Within DFT-r2SCAN, a neutral vacancy on the O sublattice (site 3 of 3) in Rb4K2Fe2O5 in Cm, No. 8 (26-atom host supercell) (remark: doubtful) is found to have a total spin moment ms of the cell of 0.000 μ_B.
Within DFT (LDA), a neutral vacancy on the As sublattice (site 3 of 4) in In5Al2As7 in I-4m2, No. 119 (28-atom host supercell) (remark: doubtful) is found to have a total spin moment ms of the cell of 0.000 μ_B and a maximum site-projected spin moment of 0.000 μ_B.
A neutral vacancy on the Sr sublattice (site 2 of 2) in Sr4AuN2I in R-3m, No. 166 (32-atom host supercell) was studied in DFT (LDA), where its total spin moment ms of the cell equals 2 μ_B and its maximum site-projected spin moment equals 0.603 μ_B.
Within DFT (LDA), N on the O site (site 6 of 8) in MgCd2ZnO4 in Cm, No. 8 (with 12.5% nitrogen) is found to have a total spin moment ms of the cell of 1 μ_B and a maximum site-projected spin moment of 0.486 μ_B.
Cs on the Rb site (10-fold site) in Rb5CoTeO2 in P4/mmm, No. 123 (1/20 substitution) was studied in DFT-r2SCAN, where its total spin moment ms of the cell equals 8 μ_B and its maximum site-projected spin moment equals 1.768 μ_B.
As substituting for Se (2-fold site) in Na2ZnGe2Se6 in Fmmm (1 in 24) was studied in PBEsol+D3, where its total spin moment ms of the cell equals 1 μ_B and its maximum site-projected spin moment equals 0.276 μ_B.
Within DFT-PBEsol, Ti on the Al site (site 2 of 2) in GaAl6P7 in R3, No. 146 (1/12 substitution) is found to have a total spin moment ms of the cell of 0.997 μ_B and a maximum site-projected spin moment of 0.705 μ_B.
Within DFT (LDA), Sc on the Sn site in orthorhombic dicadmium stannate (1/4 substitution) is found to have a total spin moment ms of the cell of 0.968 μ_B and a maximum site-projected spin moment of 0.100 μ_B.
Within r²SCAN+rVV10, Se on the O site (site 1 of 2) in jimboite (Mn3B2O6) (1/24 substitution) (remark: not the ground state) is found to have a total spin moment ms of the cell of 60 μ_B and a maximum site-projected spin moment of 4.419 μ_B.
Within DFT-r2SCAN, a neutral vacancy on the Ge sublattice (next to 1 Ge, 1 Si and 2 Sn) in SnGe5Si8 in Cm, No. 8 (42-atom host supercell) (remark: doubtful: the moment doesn't fit the electron count, so bands are partly filled on this k-mesh) is found to have a total spin moment ms of the cell of 0.667 μ_B and a maximum site-projected spin moment of 0.257 μ_B.
Within DFT-r2SCAN, a neutral Li interstitial in Li2TlMnBr6 in P-1, No. 2 (30-atom host supercell) is found to have a total spin moment ms of the cell of 13 μ_B and a maximum site-projected spin moment of 4.422 μ_B.
Zn on the Mo site in scheelite-type calcium molybdenum oxide in I4_1/a, No. 88 (1/4 substitution) was studied in DFT-PBEsol (remark: doubtful: it relaxed to a cell whose proportions differ from the given one's by over 8%), where its total spin moment ms of the cell equals 4 μ_B and its maximum site-projected spin moment equals 0.650 μ_B.
A neutral O vacancy in LuVNO in P4/mmm (32-atom cell) was studied in MS-PBEl, where its total spin moment ms of the cell equals 0.000 μ_B and its maximum site-projected spin moment equals 2.383 μ_B.
A neutral Cs vacancy (site 3 of 3) in Cs3RbS2 in P-4m2 (24-atom cell) was studied in PBEsol+D3(BJ), where its total spin moment ms of the cell equals 0.975 μ_B and its maximum site-projected spin moment equals 0.139 μ_B.
Mo substituting for Fe in rhombohedral BiFeO3 in R3c (1 in 6) was studied in r²SCAN+rVV10, where its total spin moment ms of the cell equals 2 μ_B and its maximum site-projected spin moment equals 3.897 μ_B.
Within BLYP, a neutral vacancy on the Al sublattice (site 2 of 5) in Sc2InAl5N8 in Pm, No. 6 (32-atom host supercell) is found to have a total spin moment ms of the cell of 3 μ_B and a maximum site-projected spin moment of 0.741 μ_B.